Computed values

## CuInO3 (space group R3m), (11-20) surface, 5.1 Å film
r²SCAN results
remark: doubtful: the reference from which the result counts may be unsound
surface energy: 1.18 J/m²

## Sr₅Si₄, thin (010)-oriented layer, approximately 7 Å thick, with Ba on the outermost Sr sites
HSE results
remark: doubtful: this k-mesh is coarse for a metal
work function: 2.90 eV

## skutterudite iridium triarsenide, Pd_{Ir} center, on 1 of 8 sublattice sites
PET-OMat-S (machine-learned potential) results
substitution energy: 0.74 eV

## Al₃PAs₂ (space group P6₃mc, #186)
r²SCAN results
lattice constant a: 3.959 Å
lattice constant c: 19.53 Å

## PdAl (space group P2₁3, #198), Mg_{Al} center, on 1 of 16 sublattice sites
r²SCAN results
density of states within about 0.4 eV of the Fermi level: 0.289 states/eV per atom

## CrMoB2 (space group Amm2)
OFR2 results
density of states within about 0.4 eV of the Fermi level: 0.585 states/eV per atom

## ordered W₁.₅Mo₀.₅Cr (space group P4/mmm, #123)
PBEsol+DMFT results
largest lasting moment of a d shell in the paramagnet: 0.142 μB
largest instantaneous moment of a d shell: 1.825 μB
mass enhancement of the quasiparticles: 1.123

## PbBAsO₅ (space group P3₁, #144), V_{O}⁰ center (site 2 of 5), 24-atom supercell, referenced to the pure elements
LAK results
remark: doubtful: it includes the strain energy of another functional's geometry
formation energy: 2.71 eV

## NaLi₄NBr₂ (space group R3̄m, #166)
HSE12s results
mean electron effective mass: 0.35 electron masses

## HfWO5 (space group Pm)
LDA results
volume: 12.4 Å³ per atom

## InSiS₃ (space group P3̄1m, #162), freestanding sheet, 2 monolayers
HSE12s results
theoretical smallest direct gap: 2.951 eV

## Pd₁₄InSb (space group P4/mmm, #123), V_{Pd}⁰ center (site 4 of 5), 32-atom supercell, referenced to the pure elements
BEEF-vdW results
remark: doubtful: it includes the strain energy of another functional's geometry
formation energy: 1.20 eV

## HfTi2In (space group P4/mmm), Pb substituting for In, 1 in 8
GGA-PBEsol results
density of states within about 0.4 eV of the Fermi level: 1.187 states/eV per atom

## MgRuGa(100) surface (space group Amm2, #38), 14.7 Å slab
mBEEF results
remark: doubtful: it includes the strain energy of another functional's geometry
surface energy: 1.36 J/m²

## fcc zirconium, W_{Zr} center, on 1 of 27 sublattice sites
GGA-PBEsol results
density of states within about 0.4 eV of the Fermi level: 1.415 states/eV per atom

## Pt4S3Se5, sheet
HSE results
lattice constant a: 3.623 Å
lattice constant b: 12.56 Å
height between the outermost atoms: 2.798 Å